Within rSCAN, beta-molybdenum monoboride [#63] is found to have a near-Fermi-level density of states (DOS, window half-width ≈ 0.2 eV) of 0.432 states/eV per atom and a ⟨v_F⟩ of 5.910 10⁵ m/s.

Within mBEEF, Cr2Ir [Cmcm] (+3% biaxial strain in the (001) plane, other dimensions held) (remark: doubtful: the average over energy may be far from the value at the Fermi level itself, and can even change the other way) is found to have a near-Fermi-level density of states (DOS, window half-width ≈ 0.2 eV) of 1.056 states/eV per atom.

Within SOGGA, Pu2Co [P-62m] (+3.6% biaxial strain in the (0001) plane) is found to have a near-Fermi-level density of states (DOS, window half-width ≈ 0.2 eV) of 3.619 states/eV per atom, a near-E_F spin polarization of 70.29 % and a largest local magnetic moment (spin contribution) of 5.136 μB.

Cr₂MoGe [#40] ((010) biaxial strain, ε = -1%) was studied in PBEsol, where its near-Fermi-level density of states (DOS, window half-width ≈ 0.2 eV) equals 0.693 states/eV per atom, its total energy per atom referenced to zero strain equals 3.893 meV atom⁻¹ and its mean biaxial stress (tension positive) equals -4.815 GPa.

Ga₂B₃N₃P₂ [#119] (under 6 GPa) was studied in PBEsol (remark: doubtful), where its near-Fermi-level density of states (DOS, window half-width ≈ 0.2 eV) equals 0.243 states/eV per atom.

Within r2SCAN, Ga₂TiZr₅C₂ [#38] is found to have a near-Fermi-level density of states (DOS, window half-width ≈ 0.2 eV) of 0.666 states/eV per atom, a shear modulus (VRH average) of 93.04 GPa, an E_Hill of 228.6 GPa, a Poisson's ratio (Hill) of 0.229, a v_L (polycrystal) of 6.416 km s⁻¹ and a transverse elastic wave velocity in the polycrystal of 3.806 km s⁻¹.

Within HSE06, Sn₄Cd₂La₃ [#12] is found to have a near-Fermi-level density of states (DOS, window half-width ≈ 0.2 eV) of 0.364 states/eV per atom.

Ti3FeRh2 [P4/mmm] was studied in MS-B86bl, where its near-Fermi-level density of states (DOS, window half-width ≈ 0.2 eV) equals 0.794 states/eV per atom.

Within TASK, CsHfBr3 [P63/mmc] (on the lattice of CsHfI3) is found to have a near-Fermi-level density of states (DOS, window half-width ≈ 0.2 eV) of 0.561 states/eV per atom.

Within r2SCAN, AgPd₄Ca₂Sb₃ [#115] (remark: doubtful) is found to have a near-Fermi-level density of states (DOS, window half-width ≈ 0.2 eV) of 0.397 states/eV per atom.

Within PBEsol, MoV₂CrN₄ [#164] ((0001) biaxial strain, ε = +2%) is found to have a near-Fermi-level density of states (DOS, window half-width ≈ 0.2 eV) of 0.396 states/eV per atom, a total energy per atom referenced to zero strain of 15.45 meV atom⁻¹ and a mean biaxial stress (tension positive) of 14.09 GPa.

Pd5Cu [P4/mmm] (on the lattice of Pd5Ag) was studied in vdW-DF3-opt1, where its near-Fermi-level density of states (DOS, window half-width ≈ 0.2 eV) equals 1.895 states/eV per atom.

ZnMo [#139] ((100) biaxial strain, ε = +2%) was studied in r²SCAN+rVV10, where its near-Fermi-level density of states (DOS, window half-width ≈ 0.2 eV) equals 0.339 states/eV per atom, its total energy per atom referenced to zero strain equals 11.48 meV atom⁻¹ and its mean biaxial stress (tension positive) equals 6.015 GPa.

Within r2SCAN, PtW₈ [#139] (under 12 GPa) is found to have a near-Fermi-level density of states (DOS, window half-width ≈ 0.2 eV) of 0.723 states/eV per atom.

MoTa [#221] was studied in HSE06, where its near-Fermi-level density of states (DOS, window half-width ≈ 0.2 eV) equals 0.582 states/eV per atom and its ⟨v_F⟩ equals 8.175 10⁵ m/s.

Au₂Ba₃P₄ [#12] was studied in r2SCAN (remark: doubtful), where its near-Fermi-level density of states (DOS, window half-width ≈ 0.2 eV) equals 0.340 states/eV per atom.